Calculated properties

With PBEsol, we obtain for a tin dopant on an indium site (SnIn) in InAl3C3 [P-6m2] (1 out of 4) a DOS within ~0.4 eV of E_F of 0.275 states/eV per atom.

With PBE, we obtain for rhombohedral Sb [R-3m] (under +1.5% of biaxial strain in the (0001) plane) a DOS within ~0.4 eV of E_F of 0.247 states/eV per atom.

With WC, we obtain for PdPt3Si4 [Amm2] a DOS within ~0.4 eV of E_F of 0.170 states/eV per atom.

Calculations on ordered Zr0.25Ti0.75N [Pm-3m] with LAK yield a DOS within ~0.4 eV of E_F of 0.399 states/eV per atom.

With PBE, we obtain for a neutral Sc-on-Nb antisite in ScNbB2 [Pmc21] (32-atom cell) a DOS within ~0.4 eV of E_F of 0.539 states/eV per atom.

Calculations on tetragonal SrRuO3 [I4/mcm] with PBEsol yield a DOS within ~0.4 eV of E_F of 0.577 states/eV per atom, a DOS spin polarization near E_F of -16.56 % and a largest atomic spin magnetic moment of 1.093 μB. In experiments on SrRuO3 (perovskite, Pnma), the ordered moment is 1.4 μB (for Ru, neutron diffraction).

With LDA, we obtain for a niobium dopant on a tantalum site (Nb_{Ta}) (6-fold site) in Ta2VN3 [P-6] (doped with 25% niobium and biaxially strained by -2.25% in the (0001) plane) (remark: doubtful) a DOS within ~0.4 eV of E_F of 0.196 states/eV per atom.

Calculations on the (10-10) surface plane of hcp Cd (film thickness 10.2 Å) with WC yield a DOS within ~0.4 eV of E_F of 0.347 states/eV per atom.

With r2SCAN, we obtain for a neutral mercury antisite on the titanium site (HgTi) in Cr3Si-type Ti3Hg (32-atom simulation cell) a DOS within ~0.4 eV of E_F of 1.064 states/eV per atom.

Calculations on a gallium dopant on an aluminum site (GaAl) (14-fold site) in PtNi2Al3 [Cmmm] (16.7% Ga substitution) with PBEsol yield a DOS within ~0.4 eV of E_F of 0.381 states/eV per atom.

Calculations on a neutral Ta vacancy (site 2 of 2) in TiWTa4Al18 [Cmmm] (48-atom cell) with r2SCAN yield a DOS within ~0.4 eV of E_F of 0.208 states/eV per atom.

With r2SCAN, we obtain for a neutral indium vacancy (VIn) in Au2InGa2 [P63/mmc] (30-atom simulation cell) a DOS within ~0.4 eV of E_F of 0.345 states/eV per atom.

Calculations on ordered Ta0.5Nb0.5Al3 [C2/m] with PBEsol yield a DOS within ~0.4 eV of E_F of 0.175 states/eV per atom.

With r2SCAN, we obtain for an aluminum dopant on a tin site (AlSn) (site 2 of 2) in ordered Sn0.2Si0.3Ge0.5 [Cm] (1 out of 6) a DOS within ~0.4 eV of E_F of 0.091 states/eV per atom.

With PBE, we obtain for NbRu3O8 [Cmmm] a DOS within ~0.4 eV of E_F of 0.545 states/eV per atom.

With r2SCAN, we obtain for a neutral N vacancy (next to 2 Hf and 4 Zr) in HfZr2N3 [P21/m] (24-atom cell) a DOS within ~0.4 eV of E_F of 0.330 states/eV per atom.